Simulation summary

According to r2SCAN meta-GGA, a Zn atom (bonded to 4 O; 3.80 Å from the defect) at an O vacancy holding one H (charge -1; as H on metal; the missing O was bonded to 1 In, 1 Ga and 2 Zn; nearest metals Zn at 1.5 Å, Ga at 1.7 Å, Zn at 2.0 Å, In at 2.6 Å and Ga at 3.5 Å) in amorphous In-Ga-Zn oxide (In:Ga:Zn = 1:3:6) (remark: not checked against measurements; a learned potential made the glass; metals trap two of the electrons, and in HSE06 such forms are almost never as stable as charge +1; without the cell's charged background, about 0.2 eV higher per unit of positive charge; with the core hole its sign may differ) has an initial-state Zn 1s binding-energy shift (relative to its element's mean in the defect-free film) of 0.17 eV and an initial-state Zn 1s binding-energy shift (relative to the same atom without the defect) of 0.07 eV.
At the r2SCAN meta-GGA level, a Zn atom (bonded to 4 O; 3.44 Å from the defect) at an O vacancy holding two H (charge +2; as one H on metal and a hydroxyl; the missing O was bonded to 2 Ga and 1 Zn; nearest metals Ga at 1.5 Å, Zn at 2.4 Å, Ga at 2.5 Å, Zn at 3.1 Å and Zn at 3.3 Å) in amorphous Ga-Zn oxide (Ga:Zn = 1:1) (remark: not checked against measurements; a learned potential made the glass; without the cell's charged background, about 0.2 eV higher per unit of positive charge; with the core hole its sign may differ) shows an initial-state Zn 1s binding-energy shift (relative to its element's mean in the defect-free film) of 0.10 eV and an initial-state Zn 1s binding-energy shift (relative to the same atom without the defect) of 0.11 eV.
At the r2SCAN meta-GGA level, a Zn atom (with a share of the trapped electrons; neighbours O at 1.96, 1.96 and 2.19 Å; nearest metal Ga at 2.51 Å; 1.58 Å from the defect) at an O vacancy holding one H (charge -1; as H on metal; the missing O was bonded to 1 Ga and 2 Zn; nearest metals Zn at 1.6 Å, Ga at 1.7 Å, Zn at 2.1 Å, Zn at 3.2 Å and Ga at 3.3 Å) in amorphous phase of In-Ga-Zn-O with 1:1:2 cation stoichiometry (remark: not checked against measurements; a learned potential made the glass; it may ionize in a larger cell; metals trap two of the electrons, and in HSE06 such forms are almost never as stable as charge +1; without the cell's charged background, about 0.2 eV higher per unit of positive charge; with the core hole its sign may differ) shows an initial-state Zn 1s binding-energy shift (relative to its element's mean in the defect-free film) of 0.23 eV and an initial-state Zn 1s binding-energy shift (relative to the same atom without the defect) of 0.68 eV.
According to r2SCAN meta-GGA, a Zn atom (bonded to 4 O; to 5 O without the defect; 3.03 Å from the defect) at interstitial H (charge +1; as a hydroxyl; nearest metals Zn at 2.2 Å, Zn at 2.4 Å, Zn at 2.5 Å, Zn at 2.6 Å and Zn at 3.0 Å) in In-Zn-O in the amorphous phase (In:Zn at. ratio 1:5) (remark: not checked against measurements; a learned potential made the glass; includes a lasting rearrangement of the glass; without the cell's charged background, about 0.2 eV higher per unit of positive charge; with the core hole its sign may differ) has an initial-state Zn 1s binding-energy shift (relative to its element's mean in the defect-free film) of -0.17 eV and an initial-state Zn 1s binding-energy shift (relative to the same atom without the defect) of -0.08 eV.
According to r2SCAN meta-GGA, a Zn atom (bonded to 4 O; 3.45 Å from the defect) at an O vacancy holding one H (charge +1; as H on metal; the missing O was bonded to 4 Zn; nearest metals Zn at 1.9 Å, Zn at 2.0 Å, Zn at 2.1 Å, Zn at 2.7 Å and Zn at 3.4 Å) in In-Zn-O in the amorphous phase (In:Zn at. ratio 1:3) (remark: not checked against measurements; a learned potential made the glass; without the cell's charged background, about 0.2 eV higher per unit of positive charge; with the core hole its sign may differ) has an initial-state Zn 1s binding-energy shift (relative to its element's mean in the defect-free film) of -0.19 eV and an initial-state Zn 1s binding-energy shift (relative to the same atom without the defect) of 0.20 eV.
At the r2SCAN meta-GGA level, a Zn atom (bonded to 5 O; to 4 O without the defect; 3.89 Å from the defect) at an O vacancy holding two H (charge 0; as two H on metals; the missing O was bonded to 3 In and 1 Ga; nearest metals Ga at 1.8 Å, In at 2.3 Å, In at 2.4 Å, In at 2.5 Å and In at 3.6 Å) in amorphous In-Ga-Zn oxide (In:Ga:Zn = 10:1:1) (remark: not checked against measurements; a learned potential made the glass; includes a lasting rearrangement of the glass; with the core hole its sign may differ) shows an initial-state Zn 1s binding-energy shift (relative to its element's mean in the defect-free film) of 0.03 eV and an initial-state Zn 1s binding-energy shift (relative to the same atom without the defect) of -0.39 eV.
According to r2SCAN meta-GGA, a Zn atom (bonded to 4 O; 2.03 Å from the defect) at an O vacancy (charge +2; the missing O was bonded to 3 In and 1 Zn; nearest metals Zn at 2.0 Å, In at 2.4 Å, In at 2.5 Å, In at 2.6 Å and In at 3.3 Å) in In-Zn-O in the amorphous phase (In:Zn at. ratio 2:1) (remark: not checked against measurements; a learned potential made the glass; without the cell's charged background, about 0.2 eV higher per unit of positive charge; with the core hole its sign may differ) has an initial-state Zn 1s binding-energy shift (relative to its element's mean in the defect-free film) of 0.68 eV and an initial-state Zn 1s binding-energy shift (relative to the same atom without the defect) of 0.58 eV.
At the r2SCAN meta-GGA level, a Zn atom (bonded to 3 O; 3.99 Å from the defect) at an O vacancy with one H 2.6 Å away (charge -1; as H on metal; the missing O was bonded to 2 In and 1 Zn; the metals nearest to the vacant site are Zn at 1.7 Å, In at 1.7 Å, In at 1.9 Å, In at 3.2 Å and Zn at 3.7 Å) in amorphous In-Zn oxide (In:Zn = 1:2) (remark: not checked against measurements; a learned potential made the glass; metals trap two of the electrons, and in HSE06 such forms are almost never as stable as charge +1; without the cell's charged background, about 0.2 eV higher per unit of positive charge; with the core hole its sign may differ) shows an initial-state Zn 1s binding-energy shift (relative to its element's mean in the defect-free film) of 0.63 eV and an initial-state Zn 1s binding-energy shift (relative to the same atom without the defect) of -0.06 eV.
According to r2SCAN meta-GGA, a Zn atom (bonded to 5 O; to 4 O without the defect; 3.53 Å from the defect) at an O vacancy with one H 4.1 Å away (charge +1; as H on metal; the missing O was bonded to 2 Ga and 1 Zn; the metals nearest to the vacant site are Zn at 2.0 Å, Ga at 2.5 Å, Ga at 3.3 Å, In at 3.6 Å and In at 3.7 Å) in amorphous InGaZnO4 of low density (4.75 g/cm³) (remark: not checked against measurements; a learned potential made the glass; includes a lasting rearrangement of the glass; without the cell's charged background, about 0.2 eV higher per unit of positive charge; with the core hole its sign may differ) has an initial-state Zn 1s binding-energy shift (relative to its element's mean in the defect-free film) of -0.08 eV and an initial-state Zn 1s binding-energy shift (relative to the same atom without the defect) of -0.27 eV.
According to r2SCAN meta-GGA, a Zn atom (bonded to 4 O; 3.45 Å from the defect) at an O vacancy holding one H (charge +1; as H on metal; the missing O was bonded to 4 Zn; nearest metals Zn at 1.6 Å, Zn at 2.0 Å, Zn at 2.1 Å, Zn at 2.9 Å and Zn at 3.5 Å) in Ga-Zn-O in the amorphous phase (Ga:Zn at. ratio 1:5) (remark: not checked against measurements; a learned potential made the glass; without the cell's charged background, about 0.2 eV higher per unit of positive charge; with the core hole its sign may differ) has an initial-state Zn 1s binding-energy shift (relative to its element's mean in the defect-free film) of -0.49 eV and an initial-state Zn 1s binding-energy shift (relative to the same atom without the defect) of -0.13 eV.
At the r2SCAN meta-GGA level, a Zn atom (bonded to 4 O; to 5 O without the defect; 2.51 Å from the defect) at an O vacancy (charge +2; the missing O was bonded to 3 In and 2 Zn; nearest metals In at 2.3 Å, Zn at 2.5 Å, In at 2.5 Å, Zn at 2.5 Å and In at 2.6 Å) in amorphous phase of In-Ga-Zn-O with 4:1:1 cation stoichiometry (remark: not checked against measurements; a learned potential made the glass; includes a lasting rearrangement of the glass; without the cell's charged background, about 0.2 eV higher per unit of positive charge; with the core hole its sign may differ) shows an initial-state Zn 1s binding-energy shift (relative to its element's mean in the defect-free film) of 0.17 eV and an initial-state Zn 1s binding-energy shift (relative to the same atom without the defect) of 0.32 eV.
At the r2SCAN meta-GGA level, a Zn atom (bonded to 4 O; 3.85 Å from the defect) at interstitial H (charge -1; as a hydroxyl; nearest metals In at 2.3 Å, Zn at 2.5 Å, In at 2.5 Å, In at 2.7 Å and Zn at 3.0 Å) in amorphous phase of In-Ga-Zn-O with 5:1:3 cation stoichiometry (remark: not checked against measurements; a learned potential made the glass; metals trap two of the electrons, and in HSE06 such forms are almost never as stable as charge +1; includes a lasting rearrangement of the glass; without the cell's charged background, about 0.2 eV higher per unit of positive charge; with the core hole its sign may differ) shows an initial-state Zn 1s binding-energy shift (relative to its element's mean in the defect-free film) of 0.22 eV and an initial-state Zn 1s binding-energy shift (relative to the same atom without the defect) of 0.18 eV.
According to r2SCAN meta-GGA, a Zn atom (bonded to 4 O; 3.88 Å from the defect) at an O vacancy (charge 0; the missing O was bonded to 1 Ga and 2 Zn; nearest metals Ga at 1.5 Å, Zn at 1.5 Å, Zn at 2.1 Å, Ga at 3.2 Å and Zn at 3.4 Å) in Ga-Zn-O in the amorphous phase (Ga:Zn at. ratio 1:2) (remark: not checked against measurements; a learned potential made the glass; with the core hole its sign may differ) has an initial-state Zn 1s binding-energy shift (relative to its element's mean in the defect-free film) of -0.35 eV and an initial-state Zn 1s binding-energy shift (relative to the same atom without the defect) of -0.02 eV.
According to r2SCAN meta-GGA, a Zn atom (bonded to 4 O; 3.36 Å from the defect) at interstitial H (charge -1; as a hydroxyl; nearest metals Zn at 2.4 Å, Ga at 2.4 Å, In at 2.7 Å, Zn at 2.8 Å and Zn at 2.8 Å) in amorphous In-Ga-Zn oxide (In:Ga:Zn = 1:3:2) (remark: not checked against measurements; a learned potential made the glass; metals trap two of the electrons, and in HSE06 such forms are almost never as stable as charge +1; without the cell's charged background, about 0.2 eV higher per unit of positive charge; with the core hole its sign may differ) has an initial-state Zn 1s binding-energy shift (relative to its element's mean in the defect-free film) of -0.15 eV and an initial-state Zn 1s binding-energy shift (relative to the same atom without the defect) of -0.15 eV.
According to r2SCAN meta-GGA, a Zn atom (bonded to 5 O; 3.88 Å from the defect) at an O vacancy with one H 2.6 Å away (charge -1; as H on metal; the missing O was bonded to 2 In and 2 Zn; the metals nearest to the vacant site are In at 1.6 Å, In at 1.9 Å, Zn at 2.6 Å, Zn at 2.7 Å and Zn at 2.9 Å) in amorphous phase of In-Ga-Zn-O with 5:1:6 cation stoichiometry (remark: not checked against measurements; a learned potential made the glass; it may ionize in a larger cell; metals trap two of the electrons, and in HSE06 such forms are almost never as stable as charge +1; without the cell's charged background, about 0.2 eV higher per unit of positive charge; with the core hole its sign may differ) has an initial-state Zn 1s binding-energy shift (relative to its element's mean in the defect-free film) of -0.59 eV and an initial-state Zn 1s binding-energy shift (relative to the same atom without the defect) of 0.09 eV.
At the r2SCAN meta-GGA level, a Zn atom (bonded to 4 O; 3.57 Å from the defect) at an O vacancy holding two H (charge +2; as one H on metal and a hydroxyl; the missing O was bonded to 3 Ga; nearest metals Ga at 1.8 Å, Ga at 2.0 Å, Ga at 2.2 Å, Ga at 3.1 Å and Zn at 3.6 Å) in Ga-Zn-O in the amorphous phase (Ga:Zn at. ratio 5:1) (remark: not checked against measurements; a learned potential made the glass; without the cell's charged background, about 0.2 eV higher per unit of positive charge; with the core hole its sign may differ) shows an initial-state Zn 1s binding-energy shift (relative to its element's mean in the defect-free film) of 0.36 eV and an initial-state Zn 1s binding-energy shift (relative to the same atom without the defect) of -0.04 eV.